Simulation summary

[r2SCAN] (100) FeGa surface (Pnma, No. 62): adsorption energy of F by r2SCAN = -1.01 eV
[r2SCAN] (103) FeRh₂Zn surface (P4/mmm, No. 123): work function = 4.4 eV
[HSE06+D3] Bi₂O(SeO₃)(SeO₄) (P1̄, No. 2): calculated band gap = 4.4 eV
[HSE06] Tl₂GeO₃ (R3̄m, No. 166), spin-paired calculation: volume = 24 Å³ per atom